compound; symmetry; method; result; experiment
SrCuScTe3; Cmcm; r2SCAN meta-GGA; "density 5.71 g/cm³; energy above competing phases -3 meV/atom; cohesive energy 4.06 eV/atom"; -
IrSb; P63/mmc; r2SCAN+rVV10; "density 13.48 g/cm³; energy above competing phases 100 meV/atom; cohesive energy 5.42 eV/atom; states at Fermi level 0.44 per eV per atom"; -
Mn2Co3Si; Cmmm; r2SCAN meta-GGA; "density 7.82 g/cm³; energy above competing phases 59 meV/atom; cohesive energy 4.53 eV/atom; states at Fermi level 0.41 per eV per atom"; -
Fe5Co3; Im-3m; r2SCAN meta-GGA; "density 8.30 g/cm³; energy above competing phases -1 meV/atom; cohesive energy 4.87 eV/atom; states at Fermi level 0.24 per eV per atom"; -
HfTiC2; R-3m; r2SCAN meta-GGA; "density 9.17 g/cm³; energy above competing phases 47 meV/atom; cohesive energy 7.55 eV/atom; states at Fermi level 0.12 per eV per atom"; -
cubic perovskite BaMoO3; Pm-3m; r2SCAN meta-GGA; "density 7.01 g/cm³; energy above competing phases -26 meV/atom; cohesive energy 5.87 eV/atom; states at Fermi level 0.31 per eV per atom"; density 7.079 g/cm³ (perovskite type, X-ray cell volume)
FeZn; P4/mmm; r2SCAN meta-GGA; "density 8.04 g/cm³; energy above competing phases 10 meV/atom; cohesive energy 3.08 eV/atom; states at Fermi level 0.40 per eV per atom"; -
Sc3GeN2; P6_3/mmc; r2SCAN meta-GGA; "density 4.66 g/cm³; energy above competing phases 47 meV/atom; cohesive energy 5.96 eV/atom; states at Fermi level 0.18 per eV per atom"; -
hexagonal palladium silicide; -; r2SCAN meta-GGA; "density 9.45 g/cm³; energy above competing phases -102 meV/atom; cohesive energy 4.97 eV/atom; states at Fermi level 0.19 per eV per atom"; density 9.59 g/cm³
HfSnO4; P2/c; r2SCAN meta-GGA; "density 8.27 g/cm³; energy above competing phases 29 meV/atom; cohesive energy 6.30 eV/atom"; -
Y6Al2N; Fm-3m; r2SCAN meta-GGA; "density 4.50 g/cm³; energy above competing phases 76 meV/atom; cohesive energy 4.70 eV/atom; states at Fermi level 0.84 per eV per atom"; -
Y2Ge2O7; P21/c; r2SCAN meta-GGA; "density 4.70 g/cm³; energy above competing phases 37 meV/atom; cohesive energy 6.05 eV/atom"; -
Ti6InSb; Amm2; r2SCAN meta-GGA; "density 6.05 g/cm³; energy above competing phases 4 meV/atom; cohesive energy 4.45 eV/atom; states at Fermi level 0.59 per eV per atom"; -
AlSiP; R3m; r2SCAN meta-GGA; "density 2.32 g/cm³; energy above competing phases 61 meV/atom; cohesive energy 4.32 eV/atom"; -
vanadium (V); Im-3m; r2SCAN meta-GGA; "density 6.38 g/cm³; energy above competing phases -1 meV/atom; cohesive energy 4.65 eV/atom; states at Fermi level 1.67 per eV per atom"; density 6.1 g/cm³ (bcc), cohesive energy 5.31 eV per atom (0 K)
Mo2Ga2C; P6_3/mmc; r2SCAN meta-GGA; "density 7.89 g/cm³; energy above competing phases 22 meV/atom; cohesive energy 5.06 eV/atom; states at Fermi level 0.35 per eV per atom"; -
SrCa; P-6m2; r2SCAN meta-GGA; "density 2.12 g/cm³; cohesive energy 1.90 eV/atom"; -
Ba2CuScO4; P4/mmm; r2SCAN meta-GGA; "density 5.47 g/cm³; energy above competing phases -41 meV/atom; cohesive energy 5.72 eV/atom"; -
dizirconium silicide (Zr2Si); I4/mcm; r2SCAN meta-GGA; "density 6.01 g/cm³; energy above competing phases -46 meV/atom; cohesive energy 6.18 eV/atom; states at Fermi level 0.44 per eV per atom"; density 5.96 g/cm³ (C16 tetragonal)
TiTaC2; R-3m; r2SCAN meta-GGA; "density 9.86 g/cm³; energy above competing phases 10 meV/atom; cohesive energy 7.86 eV/atom; states at Fermi level 0.28 per eV per atom"; -
aluminum phosphate (AlPO4); P6_222; r2SCAN meta-GGA; "density 2.37 g/cm³; energy above competing phases 14 meV/atom; cohesive energy 5.90 eV/atom"; AlPO4 (phase not stated): density 2.6 g/cm³ (298 K)
La3BiO6; P2_1/m; r2SCAN meta-GGA; "density 7.30 g/cm³; energy above competing phases 32 meV/atom; cohesive energy 6.19 eV/atom"; -
CoNi3Si4; Pm; r2SCAN meta-GGA; "density 6.11 g/cm³; energy above competing phases 8 meV/atom; cohesive energy 5.14 eV/atom; states at Fermi level 0.25 per eV per atom"; -
Ta8Sn; R-3; r2SCAN meta-GGA; "density 15.70 g/cm³; energy above competing phases 64 meV/atom; cohesive energy 7.45 eV/atom; states at Fermi level 1.24 per eV per atom"; -
barite-type barium selenate; -; r2SCAN meta-GGA; "density 4.90 g/cm³; energy above competing phases -149 meV/atom; cohesive energy 4.53 eV/atom"; -
SrNi4Sn2; I4/mcm; r2SCAN meta-GGA; "density 7.84 g/cm³; energy above competing phases 17 meV/atom; cohesive energy 4.13 eV/atom; states at Fermi level 0.66 per eV per atom"; -
Y3Rh2Cu; P-3m1; r2SCAN meta-GGA; "density 7.35 g/cm³; energy above competing phases 17 meV/atom; cohesive energy 5.19 eV/atom; states at Fermi level 0.47 per eV per atom"; -
barium zirconium borate (BaZr(BO3)2); R-3c; r2SCAN meta-GGA; "density 4.37 g/cm³; energy above competing phases -24 meV/atom; cohesive energy 6.89 eV/atom"; -
SrPtGa; Pnma; r2SCAN meta-GGA; "density 8.92 g/cm³; energy above competing phases 50 meV/atom; cohesive energy 4.31 eV/atom; states at Fermi level 0.77 per eV per atom"; -
Ti3O; P312; r2SCAN meta-GGA; "density 4.90 g/cm³; energy above competing phases 10 meV/atom; cohesive energy 5.74 eV/atom; states at Fermi level 0.52 per eV per atom"; -
L10 CuAu; -; r2SCAN meta-GGA; "density 14.89 g/cm³; energy above competing phases -7 meV/atom; cohesive energy 3.71 eV/atom; states at Fermi level 0.28 per eV per atom"; CuAu (tetra-auricupride, P4/mmm): density 15.03 g/cm³
SrTi2Sb2O; P4/mmm; r2SCAN meta-GGA; "density 5.53 g/cm³; energy above competing phases -9 meV/atom; cohesive energy 4.71 eV/atom; states at Fermi level 0.10 per eV per atom"; -